Simulation summary

compound; space group; method; result
Sr2TcO4; I4/mmm; r²SCAN; "phonon cut-off frequency ν_max 835 cm-1; highest Γ-point LO phonon wavenumber 770 cm-1; DOS-weighted average phonon frequency ωav 298 cm-1; Debye temperature ΘD based on the mean phonon frequency ⟨ω⟩ 573 K; largest phonon band gap 32 cm-1; zero-point energy (ZPE) 55.5 meV atom⁻¹"
Pd3Tl2S2; R-3m; r²SCAN; "percent change in lattice parameter a per 1% change in volume 0.33; percentage lattice strain Δc/c at 1% volume dilatation 0.34"